Computed values

PBEsol gives Cd2HgS3 (space group P3m1, #156) a bulk modulus of 61 GPa.

GW (G0W0@PBE) gives tungsten trioxide (space group P4/nmm, #129) (+1.5% uniaxial strain along [001]) a calculated band gap of 1.15 eV. Experiment gives unstrained WO3 (P21/c) a band gap of 2.8 eV (approximate).

EAM (force field) predicts that Co3NiCu (space group R3m) (-0.8% uniaxial strain along [0001]) has a volume of 11.2 Å³/atom.

r2SCAN gives WRe (space group Cmmm, #65) (+2% biaxial strain in the (100) plane) a density of states within about 0.2 eV of the Fermi level of 0.787 states/eV per atom, a mean Fermi velocity of 7.025 10⁵ m/s, an energy relative to the unstrained cell of 17.57 meV/atom and a mean in-plane stress, positive in tension of 8.961 GPa.